First-principles data

DFT (PBEsol) run on PdTe2 (P-3m1), at 8 GPa finished: calculated energy band gap = 0.00 eV; vs experimental value: PdTe2 (C6, P-3m1) at ambient pressure: band gap 0 eV (a metal, no gap)
LAK run on K2GeBr6 (P4/mnc) finished: calculated energy band gap = 1.52 eV
DFT-LDA run on Zn₄CuGaO₆ (P2/m) finished: calculated energy band gap = 0.00 eV
DFT (PBEsol) run on Ni₃Pd (Cmmm) finished: calculated energy band gap = 0.00 eV